Calculated properties

Crystal; Case; Theory; Remark; Result
baddeleyite-type HfO2; Fe(Hf) center, -1 charge state with 5 unpaired e⁻; DFT (PBEsol); -; "Fe self-force constant along the softest principal axis 9.3 eV/Å²; intermediate principal value of the onsite force-constant tensor Φii of the iron atom 11.8 eV/Å²; on-site IFC of Fe (stiffest axis) 12.1 eV/Å²"
the gas-phase dissociative electron attachment e⁻ + SiH3(nBu) → SiH3 + nBu⁻; -; B2GP-PLYP-D3(BJ)//ωB97X-D3(BJ); not checked against measurements; 0 K thermochemical limit for the reaction 3.66 eV